Computed values

## Li2CrMn2As3 (space group R-3m), double counting: following, kelvin: 600
PBEsol+DMFT at 600 K results
magnetic-ion contribution to the states at the poorer edge of that gap: 0.0 %

## wolframite-type nickel molybdate
PBEsol+DMFT at 600 K results
magnetic-ion contribution to the states at the poorer edge of that gap: 5 %

## Ba4Fe3TiO12 (space group Im-3), double counting: following, kelvin: 600
PBEsol+DMFT at 600 K results
magnetic-ion contribution to the states at the poorer edge of that gap: 48 %

## Na3FeO4 (space group P2/c), double counting: following, kelvin: 600
PBEsol+DMFT at 600 K results
magnetic-ion contribution to the states at the poorer edge of that gap: 28 %

## Sr2CoMnO5 (space group Ima2), double counting: following, kelvin: 600
PBEsol+DMFT at 600 K results
magnetic-ion contribution to the states at the poorer edge of that gap: 0.0 %

## double perovskite Ca2NiWO6
PBEsol+DMFT at 600 K results
magnetic-ion contribution to the states at the poorer edge of that gap: 1 %

## CsFeO2 (space group Fd-3m)
PBEsol+DMFT at 600 K results
magnetic-ion contribution to the states at the poorer edge of that gap: 57 %

## Rb2MnCl5 (space group P4/nmm), double counting: following, kelvin: 600
PBEsol+DMFT at 600 K results
magnetic-ion contribution to the states at the poorer edge of that gap: 46 %

## Pr2MgMnO6 (space group R-3)
PBEsol+DMFT at 600 K results
remark: 4f levels left out
magnetic-ion contribution to the states at the poorer edge of that gap: 60 %

## Li3Ni4O8 (space group R-3), double counting: following, kelvin: 600
PBEsol+DMFT at 600 K results
magnetic-ion contribution to the states at the poorer edge of that gap: 0.0 %

## Tl2Mn3Br8 (space group R-3m)
PBEsol+DMFT at 600 K results
magnetic-ion contribution to the states at the poorer edge of that gap: 1 %

## Ge3VO8 (space group Cmmm), double counting: following, kelvin: 600
PBEsol+DMFT at 600 K results
magnetic-ion contribution to the states at the poorer edge of that gap: 84 %

## cubic perovskite cesium manganese trichloride
PBEsol+DMFT at 600 K results
magnetic-ion contribution to the states at the poorer edge of that gap: 0.0 %

## Na4MnFeO6 (space group C2), double counting: following, kelvin: 600
PBEsol+DMFT at 600 K results
magnetic-ion contribution to the states at the poorer edge of that gap: 40 %

## Li2CoTeO6 (space group P1), double counting: following, kelvin: 600
PBEsol+DMFT at 600 K results
magnetic-ion contribution to the states at the poorer edge of that gap: 71 %

## LaAcNiGaO6 (space group Cm), double counting: following, kelvin: 600
PBEsol+DMFT at 600 K results
magnetic-ion contribution to the states at the poorer edge of that gap: 0.0 %